Computed values

Cd5OSe4 [I-4m2, tetragonal], in the unit cell of Cd5OS4 by HSE => calculated Eg (direct) 1.374 eV
AuCu5Al2 [I4/mmm, tetragonal] by GGA-PBEsol => intrinsic resistivity at 300 K 6 μΩ-cm
Ti2PdAl8 [P4/mmm, tetragonal] by vdW-DF3-opt2 => density of states within about 0.4 eV of the Fermi energy 0.493 states/eV per atom
NaBa4CuC2O10 [I-42m, tetragonal], under 6 GPa pressure by r2SCAN+D3(BJ)+SOC => calculated band-gap energy 1.7 eV
HfZr3O8 [Pmm2, orthorhombic] by HSE => calculated Eg (direct) 6.083 eV
Y2B3C [Imm2, orthorhombic] by PET-OMAD-S (machine-learned potential) => volume 11 Å3/atom
GaAlSe3 [Cmc2_1, orthorhombic] by r2SCAN+D3(BJ) => hole eff. mass (directional harmonic avg.) 0.635 m_e
CdZn2S2Te [Imm2, orthorhombic] by BEEF-vdW => electron effective mass 0.10 m_e
LiBiF6 [P312, trigonal] by PET-MAD-S 1.6 (machine-learned potential) => GH 21.48 GPa, polycrystalline Young's modulus (Hill) 50.62 GPa, C11 53.61 GPa, C12 8.90 GPa, C13 11.43 GPa, C33 67.12 GPa
Cd3HgS3Se [P3m1] by r²SCAN => lowest ω_opt(Γ) (< 0 if imaginary) 24.64 cm⁻¹, basal-plane (⊥ c) lattice thermal conductivity at T = 300 K 2.773 W/m-K
Pt2B [Pnnm, orthorhombic] by r²SCAN => calculated band-gap energy 0.0 eV
Fe2NiPd [Cmmm] by HSE (remark: without LO-TO splitting) => highest optical phonon frequency at Γ 281 cm⁻¹
Pt3In2Te2 [R-3m, rhombohedral] by GGA-PBEsol => lowest ω_opt(Γ) (< 0 if imaginary) -43.56 cm⁻¹
HfSnS4 [C2/m] by BEEF-vdW => ΔHf -1.0 eV atom⁻¹
Nb2V3Al [R-3m, rhombohedral], +2.4% equibiaxial strain in (11-20), other strain components zero by HSE (remark: without LO-TO splitting) => highest optical phonon frequency at Γ 414 cm⁻¹
LaAgO3 [R-3c] by HSE => ΔHf -1.5 eV atom⁻¹
full-Heusler MnRh2Sb [Fm-3m, cubic] by optB86b-vdW (remark: without LO-TO splitting) => highest optical phonon frequency at Γ 199 cm⁻¹
Ni4N [Pm-3m, cubic], biaxially strained by +2.4% in the (001) plane by WC => magnetic moment per atom 0.3 μB per atom
IrCd2 [Fm-3m, cubic] by r²SCAN => EPC constant λ 0.145, conduction-electron mean free path at 300 K 26.80 nm
Ti2TaSn [P4/mmm, tetragonal] by PET-OMat-S (machine-learned potential) => ΔHf -0.3 eV atom⁻¹
La6Al3Ga2Ge [C2, monoclinic] by optB88-vdW (remark: doubtful: it includes the strain energy of another functional's geometry) => ΔHf -0.6 eV atom⁻¹
IrClBr3 [Cc, monoclinic] by r2SCAN+D3(BJ) (remark: without LO-TO splitting) => highest optical phonon frequency at Γ 343 cm⁻¹
Y4Te3S4 [C2/m, monoclinic] by DFT-LDA (remark: doubtful) => hole eff. mass (directional harmonic avg.) 0.537 m_e
Ni4SnSiO8 [F-43m, cubic] by DFT-LDA => magnetic moment per atom 0.6 μB per atom
scheelite-type BiAsO4, biaxially strained by -1.5% in the (110) plane by r²SCAN => ε(0) 30
TiCrNiAl [F-43m], +2.4% uniaxial strain along [001] by GGA-PBEsol => magnetic moment per atom 0.3 μB per atom
BeZnSi2Sb3P [P1, triclinic] by evGW0@r2SCAN => calculated band-gap energy 1.3 eV
TaRh [P4/mmm, tetragonal] by r²SCAN => volume 16 Å3/atom
Y2Ir2Li [Immm, orthorhombic] by PET-OMat-S (machine-learned potential) (remark: without LO-TO splitting) => highest optical phonon frequency at Γ 453 cm⁻¹
Pb2BO3Br [P321, trigonal] by mBEEF => hole eff. mass (directional harmonic avg.) 1.159 m_e
Sr4CaCdO6 [C2/m, monoclinic] by HSE => Γ-point frequency of the computational cell's topmost phonon branch 470.0 cm⁻¹, mixing energy relative to Sr2CdO3 and Sr2CaO3 in the P-3m1 structure 0.193 meV/atom
Si2Ge3C [Imm2, orthorhombic], strained +0.75% in shear between [010] and [100] by TPSS => density of states within about 0.2 eV of the Fermi energy 0.039 states/eV per atom